Calculated properties

When a Ga atom (bonded to 4 O; 3.11 Å from the defect) at interstitial H (charge -1; as H on metal; nearest metals Ga at 1.6 Å, Ga at 1.7 Å, Ga at 2.8 Å, Ga at 3.0 Å and Ga at 3.1 Å) in amorphous Ga-Zn oxide (Ga:Zn = 5:1) is calculated with HSE06 on r²SCAN geometries (remark: such values missed their lab check; a learned potential made the glass; usually not the lowest form at this charge), the C_Q (e²qQ/h) of ⁷¹Ga is 23.1 MHz.

When a pair made of an interstitial F atom and a Zn-for-Ga substitution in wurtzite gallium(III) nitride (P63mc, No. 186) (charge -1, Cs symmetry, local vibrational mode: the 4th highest of 6, mostly of atoms other than the defect's F, in a phonon gap) is calculated with r2SCAN meta-GGA, the KE(N)/KE(mode) for N at 2.48 Å from defect F (higher ratio of 2 such atoms) is 0.37, the fraction of the mode's kinetic energy on an N atom 2.48 Å from the defect's F (smaller fraction of 2 such atoms) is 0.28, the fraction of the mode's kinetic energy on a Zn atom 1.97 Å from the defect's F atom is 0.03 and the fraction of the mode's kinetic energy on a Ga atom 2.18 Å from the defect's F atom is 0.02.

We ran r2SCAN meta-GGA on O trapped at a vacancy of W in W2C (P-31m) (O next to 3 W and 1 C) and found that its O LVM energy (lowest of 3 modes, fixed host) is 54 meV, its intermediate ħω of the three localized O modes in a rigid host lattice is 55 meV and its vibrational quantum hν of O in a rigid host (stiffest of three modes) is 78 meV.

When the 3C polytype of SiC (F-43m) with cadmium substituting for 3.12% of the carbon at a dopant density of 1.5×10²¹ cm⁻³ (neutral dopants on a regular lattice, r2SCAN cell of the dopant-free crystal, SOC off) is calculated with HSE06 on r²SCAN geometries (remark: not checked against measurements), the calculated mean in-gap impurity-band position ⟨E_IB⟩ − E_VBM (minority spin) is 2.42 eV, the calculated offset from the valence band maximum to the lower edge of the minority-spin in-gap dopant band is 2.30 eV, the calculated upper limit of the minority-spin band of impurity gap states above the valence-band maximum (VBM) is 2.68 eV, the filling fraction of the minority-spin dopant-induced band in the bandgap is 100 %, the proportion of the impurity-induced minority-spin gap states residing on cadmium is 24 % and the weight of the minority-spin in-gap impurity band on the neighbors of Cd is 28 %.